ordered Ca$_{3}$Sn$_{0.25}$Si$_{0.75}$O (Im-3m) | PBE0 (remark: doubtful: it includes the strain energy of another functional's geometry) | alloy formation enthalpy from the Pm-3m parent compounds Ca$_{3}$SnO and Ca$_{3}$SiO: 2.915 meV atom⁻¹